Computed values

Within r2SCAN, K<sub>2</sub>AgCoF<sub>6</sub> (Fm-3m) is found to have a spin polarisation in the vicinity of the Fermi level of -68.55 % and a highest spin magnetic moment among all atomic sites of 2.945 μ_B.
A 2D form of ordered Zr<sub>0.5</sub>Ti<sub>0.5</sub>Te<sub>2</sub> (+2.4% biaxial strain in its plane) was studied in PBEsol, where its ΔE vs. the undeformed cell equals 7.800 meV atom⁻¹ and its mean in-plane stress (σ<sub>xx</sub> + σ<sub>yy</sub>)/2 (negative in compression) equals 1.097 N/m.